Calculated properties

tetragonal LaHfNbIr₂ [I4̄m2] by r²SCAN => plasma energy ħω_p 3.86 eV, root-mean-square Fermi velocity 4.87 ×10⁵ m/s, λ × ρ0 16.6 ×10⁻¹⁶ Ω m², lowest Drude plasma frequency 2.57 eV, highest plasma frequency ωp in any direction 4.36 eV, product of bulk resistivity and mean free path (ρ0λ) along the optimal axis 13.2 ×10⁻¹⁶ Ω m²
orthorhombic Sr₂MnScSe₅ [Cmc2₁] by r2SCAN+rVV10 => plasma energy ħω_p 1.19 eV, root-mean-square Fermi velocity 2.51 ×10⁵ m/s, λ × ρ0 89.7 ×10⁻¹⁶ Ω m², lowest Drude plasma frequency 0.43 eV, highest plasma frequency ωp in any direction 1.78 eV, product of bulk resistivity and mean free path (ρ0λ) along the optimal axis 39.7 ×10⁻¹⁶ Ω m²
tetragonal TiNi₉Al₂ [P4/mmm] by r²SCAN => plasma energy ħω_p 2.87 eV, root-mean-square Fermi velocity 2.32 ×10⁵ m/s, λ × ρ0 18.0 ×10⁻¹⁶ Ω m², lowest Drude plasma frequency 2.55 eV, highest plasma frequency ωp in any direction 3.01 eV, product of bulk resistivity and mean free path (ρ0λ) along the optimal axis 16.1 ×10⁻¹⁶ Ω m²
rhombohedral Ba₄Rh₃NbO₁₂ [R3̄m] by r²SCAN => plasma energy ħω_p 0.25 eV, root-mean-square Fermi velocity 0.87 ×10⁵ m/s, λ × ρ0 753 ×10⁻¹⁶ Ω m², lowest Drude plasma frequency 0.20 eV, highest plasma frequency ωp in any direction 0.32 eV, product of bulk resistivity and mean free path (ρ0λ) along the optimal axis 529 ×10⁻¹⁶ Ω m²